Formula & Symmetry & Case & Theory & Remark & Magnetic moment [Bohr magnetons per atom] \\
\hline
BiMnSe3 & C2/m & on the lattice of BiMnS3 & rev-vdW-DF2 & - & 0.00 \\
Cd$_{3}$Mn$_{2}$Te$_{5}$ & R$\bar{3}$m & +2.25% [11$\bar{2}$0] uniaxial strain & PBE & not the ground state & 0.93 \\
Fe$_{2}$PtNi & Pmmm & - & WC & - & 1.58 \\
Cr$_{5}$FeSe$_{3}$Te$_{3}$ & P3m1 & -1.5% biaxial strain parallel to (0001) & r2SCAN & - & 1.77 \\